Computed values

- intermetallic CaMgAu5 (I-4m2): PBEsol + spin-orbit coupling electron-phonon coupling strength 0.32, share of the total EPC constant due to the three lowest-frequency phonon branches 32 %, critical temperature for superconductivity 0.00 K, Tc^aniso 0.00 K, γ (with electron-phonon mass enhancement) 7.7 mJ/(K² mol of formula units), N(EF) for both spins 0.35 per eV per atom
- intermetallic TiNb3V8 (P3m1): r²SCAN electron-phonon coupling strength 0.66, share of the total EPC constant due to the three lowest-frequency phonon branches 21 %, critical temperature for superconductivity 4.4 K, Tc^aniso 4.3 K, superconducting transition temperature from the McMillan formula 4.9 K, Allen–Dynes Tc 5.0 K